Calculated properties

compound & space group & method & result \\
\hline
monoclinic C$_{16}$H$_6$Cl$_2$N$_4$ & P2$_1$/c & r2SCAN+rVV10 & d$_{NN}$(C–H) 1.08 Å; d$_{NN}$(C–N) 1.29 Å; NN C–C separation 1.38 Å; d$_{NN}$(C–Cl) 1.73 Å \\
tetragonal SrGdCrO$_4$ & I4mm & r2SCAN+U & d$_{NN}$(Cr–O) 1.92 Å; d$_{NN}$(Gd–O) 2.26 Å; d$_{NN}$(Sr–O) 2.35 Å \\
hexagonal Nb$_4$InC$_2$Sb & P$\bar{6}$m2 & r2SCAN meta-GGA & d$_{NN}$(Nb–C) 2.20 Å; d$_{NN}$(Nb–Sb) 2.89 Å; d$_{NN}$(Nb–In) 3.03 Å \\
orthorhombic Tl$_5$PS$_4$Cl$_2$ & Amm2 & r2SCAN+rVV10 & d$_{NN}$(P–S) 2.05 Å; d$_{NN}$(Tl–Cl) 3.05 Å; d$_{NN}$(Tl–S) 3.05 Å \\
rhombohedral Cs$_4$CeTh$_3$S$_8$ & R$\bar{3}$m & r2SCAN+rVV10 & d$_{NN}$(Th–S) 2.84 Å; d$_{NN}$(Ce–S) 2.90 Å; d$_{NN}$(Cs–S) 3.43 Å \\
monoclinic Cs$_2$PbNp$_2$Se$_6$ & C2/m & r2SCAN+rVV10 & d$_{NN}$(Np–Se) 2.84 Å; d$_{NN}$(Pb–Se) 3.07 Å; d$_{NN}$(Cs–Se) 3.59 Å \\
tetragonal Zr$_3$Ag$_2$ & I4/mmm & r2SCAN meta-GGA & d$_{NN}$(Zr–Ag) 3.02 Å \\
YHfCu4 & P4/mmm & r2SCAN meta-GGA & d$_{NN}$(Hf–Cu) 2.62 Å; NN Cu–Cu separation 2.66 Å; d$_{NN}$(Y–Cu) 2.89 Å \\
monoclinic KSnVSe$_4$ & Pm & r2SCAN+rVV10 & d$_{NN}$(V–Se) 2.58 Å; d$_{NN}$(Sn–Se) 2.69 Å; d$_{NN}$(K–Se) 3.27 Å \\
hexagonal Ag$_2$Bi$_2$Al$_2$S$_3$Cl$_8$ & P$\bar{6}$2c & r2SCAN+rVV10 & d$_{NN}$(Al–Cl) 2.11 Å; d$_{NN}$(Ag–S) 2.47 Å; d$_{NN}$(Bi–S) 2.63 Å \\
orthorhombic Y$_2$O$_3$ & Pbca & r2SCAN meta-GGA & d$_{NN}$(Y–O) 2.22 Å \\
orthorhombic La$_4$SbS$_3$ & Pmmm & r2SCAN+rVV10 & d$_{NN}$(La–S) 2.91 Å; d$_{NN}$(La–Sb) 3.04 Å \\
orthorhombic Ba$_2$GeSbSe$_5$ & Cmc2$_1$ & r2SCAN+rVV10 & d$_{NN}$(Ge–Se) 2.40 Å; d$_{NN}$(Sb–Se) 2.60 Å; d$_{NN}$(Ba–Se) 3.25 Å \\
monoclinic Ca$_3$Cu$_8$Ga$_3$ & C2/m & r2SCAN meta-GGA & d$_{NN}$(Cu–Ga) 2.44 Å; NN Cu–Cu separation 2.47 Å; d$_{NN}$(Ca–Cu) 2.87 Å \\
Ti6MnAl2 & P-62m & r2SCAN meta-GGA & d$_{NN}$(Ti–Mn) 2.49 Å; d$_{NN}$(Ti–Al) 2.80 Å \\
rhombohedral ZrNi$_{12}$B$_6$ & R$\bar{3}$m & r2SCAN meta-GGA & d$_{NN}$(Ni–B) 2.01 Å; d$_{NN}$(Zr–Ni) 2.97 Å \\
La2PdCu6Al3 & P2/m & r2SCAN meta-GGA & NN Cu–Cu separation 2.51 Å; d$_{NN}$(Cu–Al) 2.52 Å; d$_{NN}$(Pd–Cu) 2.67 Å; d$_{NN}$(La–Cu) 2.97 Å \\
SrAg5Ga7 & Imm2 & r2SCAN meta-GGA & NN Ga–Ga separation 2.62 Å; d$_{NN}$(Ag–Ga) 2.68 Å; d$_{NN}$(Sr–Ga) 3.28 Å \\
CsAgYBr6 & C2 & r2SCAN+rVV10 & d$_{NN}$(Ag–Br) 2.60 Å; d$_{NN}$(Y–Br) 2.72 Å; d$_{NN}$(Cs–Br) 3.53 Å \\
tetragonal Ti$_6$Sn$_2$O & I4/mmm & r2SCAN meta-GGA & d$_{NN}$(Ti–O) 2.14 Å; d$_{NN}$(Ti–Sn) 2.89 Å \\
tetragonal Ti$_3$Ru$_2$Pt & P4/mmm & r2SCAN meta-GGA & d$_{NN}$(Ti–Ru) 2.64 Å; d$_{NN}$(Ti–Pt) 2.71 Å \\
Cs2Tl3Cl5 & C2/m & r2SCAN+rVV10 & d$_{NN}$(Tl–Cl) 3.07 Å; d$_{NN}$(Cs–Cl) 3.47 Å \\
monoclinic TlNpBr$_4$ & C2/c & r2SCAN+rVV10 & d$_{NN}$(Np–Br) 2.85 Å; d$_{NN}$(Tl–Br) 3.31 Å \\
tetragonal CaLa$_3$ & P4/mmm & r2SCAN meta-GGA & NN La–La separation 3.72 Å; NN Ca–Ca separation 3.77 Å \\